Calculated properties

oxygen interstitial in low-density a-InGaZnO₄ with a density of 5.53 g cm⁻³ (at a site where it rests at charge 0 as a peroxide ion, with O bonded to Zn at 1.98 Å, In at 2.17 Å, and O bonded to Ga at 1.99 Å, Zn at 2.05 Å, In at 2.57 Å) was studied in DFT-r2SCAN (remark: a learned potential made the glass; not checked against measurements, and a related check on crystals missed; a single hole may be bound too weakly; one site in one model), where its (0/-) CTL below the CBM equals 0.72 eV, its (-/2-) CTL below the CBM equals 0.71 eV, its (0/-) CTL above the VBM equals 0.80 eV and its (-/2-) CTL above the VBM equals 0.81 eV.

Within rev-vdW-DF2//r2SCAN+rVV10, TaF₅ on α-quartz SiO₂(0001) with 9.7 geminal silanols per nm² (coverage 0.70 × 10¹⁴ cm⁻², molecular state) (remark: the same calculation in r2SCAN+rVV10 missed its lab check; counts from the monomer, though the vapour can be largely dimers) is found to have an adsorption energy, negative when adsorption is favourable of -1.01 eV.

antipolar orthorhombic Pbca HfO₂ (+3% biaxial strain relative to the polar phase's (111) plane, lowest-energy orientation for this phase) was studied in HSE06 on r2SCAN+rVV10 geometries (remark: not checked against measurements), where its theoretical energy gap equals 5.82 eV.

The reaction Ru(EtCp)2 → C14H17Ru* + H* (by C-H scission; Ru(EtCp)2 = bis(ethylcyclopentadienyl)ruthenium) at a full inhibitor layer of trimethylamine (bound by NMe3 → C3H8N* + ½ H2; 3.2 per nm²), less one molecule per cell, on Ru(0001) (clean surface) (lateral cell area 1.57 nm², under 10 Pa of gas) was studied in transition-state theory on rev-vdW-DF2//r2SCAN+rVV10 (remark: not checked against measurements; assumes that the H is carried off; with estimated vibrations), where its log10 of net reaction events per site per second at 150 °C, disregarding competing reactions equals 4.1, its log10 of net reaction events per site per second at 250 °C, disregarding competing reactions equals 3.7 and its log10 of net reaction events per site per second at 350 °C, disregarding competing reactions equals 3.0.

Dicarbonyl(methylcyclopentadienyl)(nitrosyl)molybdenum adsorbed on Mo(110) (clean surface) (1.12 nm² supercell) was studied in RPBE//r2SCAN+rVV10 (remark: not checked against measurements; the adsorbed molecule has a nearly broken bond), where its molecular E_ads, negative for exothermic adsorption equals -3.45 eV.

The reaction NH2* + aniline → NHPh* + NH3 (surface group's replacement) on Si(100)-(2×1), with one NH2 and one H on each dimer, and every NH2 on the same side of the row (1.18 nm² cell) was studied in r2SCAN+rVV10 (remark: not checked against measurements), where its activation energy E_a measured from the adsorbed state equals 1.42 eV, its relative energy of the TS (separated reactants = 0) equals 0.79 eV, its activation barrier for the reverse reaction, starting from the adsorbed products equals 1.38 eV and its overall barrier E_b (biggest climb from any state to a downstream state, up to and including desorption) equals 1.42 eV.

A Ga atom (bonded to 4 O at 1.84 to 1.92 Å) in amorphous indium gallium zinc oxide with an atomic ratio of In:Ga:Zn = 2:2:1 (sample 7, generated by quenching, no defect introduced) was studied in HSE06 on r2SCAN geometries (remark: such values missed their lab check; a learned potential made the glass), where its ⁷¹Ga quadrupolar coupling constant C_Q equals -17.5 MHz.